According to r2SCAN+rVV10, H2 adsorbed on a full inhibitor layer of iodoethane (bound by EtI → C2H5* + I*; 2.6 per nm²) on bare Mo(110) (1.54 nm² cell) has a minimum interatomic distance between H of the adsorbed molecule and I of the substrate surface of 3.48 angstrom and a Bader net charge of the adsorbate of -0.01 e.